formula, symmetry, system, functional, remark, result
clean W(110), -, "surface W atom (bonded to H and 10 W; level with the adsorbate-free surface's top heavy atom; one of 2 alike) beside the adsorbed product of the step H2O → OH* + H* (H2O dissociates at a bond to H), at a coverage of 0.88/nm²", r2SCAN ΔSCF on r2SCAN+rVV10 geometries, "its lab check passed, but had no case like this; the product may have lower forms", "W 4f7/2 BE (vs. E_F, one-point calibration to experiment) 31.17 eV; ΔE_B(W 4f7/2) relative to the substrate line -0.22 eV; initial-state contribution to the W 4f7/2 core-level shift relative to the substrate peak -0.08 eV; final-state relaxation term in BE(W 4f7/2) − BE(substrate W 4f7/2) -0.14 eV"
Ge(110) surface with its remaining dangling bonds terminated by H, -, "reaction SiH2CH3* + H* → SiH2* + CH4(g) (elimination from an adsorbed fragment; the group's CH3 leaves with the other site's H) at two bonded surface atoms (Ge-SiH2CH3 and Ge-H), cell cross-section 1.36 nm² parallel to the surface", HSE06-D3(BJ)//r2SCAN+rVV10, not checked against measurements, "ΔE_rxn (separated products, best site found) 1.43 eV"
SiO2 on Si0.75Ge0.25(110) strained to Si, -, O atom (bonded to 1 B at 1.36 Å and 1 Si at 1.62 Å with an angle of 130°; bonded to the added B; 5.2 Å into the amorphous SiO2 from the interface) at a Si dangling bond (backed by three O) with B in place of the Si (charge 0; 4.1 Å into the amorphous SiO2 from the interface) in a stack, HSE06, one small model of the interface, "q_O (IAO, ground state) -0.71 e"
amorphous In-Ga-Zn oxide (In:Ga:Zn = 3:2:1), -, "In atom (bonded to 5 O; to 6 O without the defect; 3.51 Å from the defect) at an O vacancy (charge +2; the missing O was bonded to 2 In and 1 Ga; nearest metals Ga at 2.3 Å, In at 2.5 Å, In at 2.6 Å, Zn at 2.9 Å and In at 3.1 Å)", r2SCAN, "not checked against measurements; a learned potential made the glass; without the cell's charged background, about 0.2 eV higher per unit of positive charge; with the core hole its sign may differ", "initial-state In 1s binding energy relative to the average for indium in the defect-free film 0.14 eV; In 1s BE shift (initial state only, same atom, defective minus pristine) -0.15 eV"
alpha-quartz silica, P3₂21, "Ge–Sn defect pair (GeSi–SnSi), charge -1, spin 1/2, about C1 symmetry, nucleus: Si with 4 O at 1.58 to 1.63 Å, 3.34 Å from the atom with the most spin", HSE06, "a lower, rearranged state exists; the isotropic part lacks core polarization", ²⁹Si isotropic hyperfine coupling constant -13.3 MHz; anisotropic HF interaction constant b for ²⁹Si (defined by A∥ = a + 2b) -0.78 MHz
glassy Ga₂O₃, -, "reaction Ga-O + NH3 → Ga-NH2 + H-O of one molecule with one Ga-O bond, in the absence of the molecule, at one typical unreacted 2.01 Å bond, where the Ga to be attacked has 6 O ligands and the leaving O binds 3 Ga at 112° and 136° to that bond", r2SCAN+rVV10, a learned potential made the glass, net Bader charge of the gallium atom under attack 2.02 e; partial charge (Bader) on the leaving O -1.30 e
Si(110) surface with each topmost Si atom bonded to one H atom, -, "etch step (*Si)SiH3 + *Si-H → *Si-*Si + SiH4(g) (SiH4 leaving, with a neighbour's H; once the site has reacted with 2 H2), computational cell spanning 1.25 nm² in the surface plane", r2SCAN+rVV10, not checked against measurements; may include the relief of strain in an etched pit, "E(adsorbed products) − E(reactants), before desorption -0.07 eV"
glassy Al₃O₃N, -, "reaction Al-O + NH3 → Al-NH2 + H-O of one molecule with one Al-O bond, at one 1.78 Å bond picked for a low transition state and for a low product, with the attacked Al bonded to 4 O and 1 N, and the leaving O to 3 Al at angles of 131° and 134° to the bond", r2SCAN+rVV10, not checked against measurements; a learned potential made the glass; other bonds change too; the search is unsure in glasses with a metal, pre-reactive complex energy relative to the separated reactants (free molecule and empty glass) 0.40 eV